Calculated properties

According to ωB97X-D3(BJ), the transition state for gas-phase ligand exchange between BBr2CH3 and Al(CH3)3 to give BBr(CH3)2 and Al(CH3)2Br (singlet pathway) has a breaking B–Br bond length of 1.98 Å, a Mayer bond order of the breaking B–Br bond of 1.03, a breaking Al–C bond length of 2.00 Å, a Mayer bond order of the breaking Al–C bond of 0.90, an interatomic distance R(B-C) of the incipient bond of 2.53 Å and a Mayer bond order of the developing boron–carbon bond of 0.21.